First-principles data

PBE0@PBE run on MgSbSe₃, ultrathin sheet finished: ionization energy = 6.93 eV
DFT-PBEsol run on Pt2GeSi (space group Pmn21), (100) surface, 5.4 Å film finished: surface energy = 1.52 J/m2
rev-vdW-DF2 run on trigonal TaWS₂Se₂ (space group #156) finished: density of states within about 0.4 eV of the Fermi level = 0.371 states/eV per atom
DFT-PBE run on monoclinic Cr₂V₂O₇ (space group #12) finished: largest spin moment on one atom = 2.475 μB
DFT (LDA) run on MnP-type PdSi, (0 0 1) face, 12.2 Å film finished: density of states within about 0.2 eV of the Fermi level = 0.404 states/eV per atom
DFT-PBE run on Li2SbNbO6 (space group R-3), (11-20) surface, 5.2 Å film finished: calculated band gap = 2.45 eV
DFT-PBEsol run on tetragonal MoFePt₂ (space group #123) (remark: without LO-TO splitting) finished: top optical phonon = 259 cm-1
SCAN run on trigonal GeSi₃C₃Sn (space group #156), Al_Ge center, 1 in 4 finished: density of states within about 0.4 eV of the Fermi level = 0.137 states/eV per atom
DFT-PBEsol run on monoclinic AgGaSeTe (space group #9) finished: volume = 27.0 Å³/atom
HSE06@PBE run on rhombohedral BiSbSeTe₂ (space group #160), ultrathin sheet, 3 layers finished: calculated smallest direct gap = 0.508 eV
DFT-PBE run on MoRuP (space group P-62m), (10-10) surface, 10.5 Å film finished: density of states within about 0.2 eV of the Fermi level = 0.947 states/eV per atom
DFT (LDA) run on rhombohedral ordered Mg₀.₅Cd₀.₅Te (space group #160), (112̄0) face, 7.0 Å film finished: ionization energy = 5.71 eV
PBE+D3(BJ) run on trigonal Pt₃S₂Se₄ (space group #164), Al_Pt center (next to 6 Se), 1 in 12 finished: substitution energy = -1.14 eV
DFT-PBE run on Ru2GaP (space group P21), (100) surface, 14.1 Å film finished: work function = 4.57 eV
DFT-r2SCAN run on InSb, (1 1 0) face, 14.1 Å film finished: ionization energy = 4.75 eV; vs experimental value: ionisation energy 4.77 eV (single crystal, (110) face, 300 K, p-type, 5e14 cm-3, photoelectric emission)
revPBE run on rock-salt HfN (space group Fm-3m) finished: density of states within about 0.4 eV of the Fermi level = 0.309 states/eV per atom